First-principles data

Formula & Space group & Case & Method & Remark & Result \\
\hline
TiPt₃Se₆Te₂ & P3m1 & - & r2SCAN+D3(BJ) & - & net spin moment 0.0 μ_B/atom \\
Si₂CN₄ & Aea2 & biaxially strained by -1.5% in the (010) plane & DFT-PBEsol & - & me* 1.05 m0 \\
Cs₂MnF₂Cl₄ & I4/mmm & - & DFT-HSE06 & - & net spin moment 0.3 μ_B/atom \\
Sc₃Ru₂Pt intermetallic & P4/mmm & - & SCAN & - & DOS near EF (about ±0.2 eV) 0.437 states/eV per atom \\
PoPBr & P3m1 & - & r2SCAN+D3(BJ) & - & Debye temperature ΘD from the average sound velocity 201.3 K \\
silver copper sulfide Ag₂CuS₂ & P2₁/c & - & vdW-DF & - & DOS near EF (about ±0.2 eV) 0.455 states/eV per atom \\
magnesium cadmium hafnium oxide Mg₃CdHfO₆ & R3m & - & PET-OMat-S (machine-learned potential) & - & bulk modulus 115 GPa \\
Bi₂Se₂Te & Pm & - & PET-OMAD-S+D3(BJ) (machine-learned potential) & - & bulk modulus 45 GPa \\
HfScIr2 & P42/mmc & - & vdW-DF3-opt2 & doubtful: the cells may differ in a second way, such as a distortion that only some of them made, so their differences needn't come from the stated change & DOS near EF (about ±0.4 eV) 0.698 states/eV per atom \\
Cs6TaNbS8 & P-43m & - & DFT-PBEsol & - & me* 0.86 m0 \\
TlSe-type In₀.₅Ga₀.₅Se & - & external pressure of 1 GPa & DFT-r2SCAN & - & V/N 25 Å³ per atom \\
C₁₂H₄Cl₄S₄ & P2₁/c & - & rVV10 & - & theoretical bandgap energy 2.0 eV \\
manganese cobalt silicide Mn₅Co₆Si & Immm & biaxially strained by +1.5% in the (001) plane & DFT-r2SCAN & - & net spin moment 1.8 μ_B/atom \\
Ru₃Pt₅ intermetallic & Cmmm & - & DFT-r2SCAN & - & DOS near EF (about ±0.2 eV) 1.296 states/eV per atom \\
Sb₄S₃ & R3̄m & - & r2SCAN-L & doubtful: it includes the strain energy of another functional's geometry & heat of formation -0.2 eV per atom \\
cobalt zinc boride Co₃Zn₂B₂ & Cmmm & - & DFT-r2SCAN & - & net spin moment 0.5 μ_B/atom \\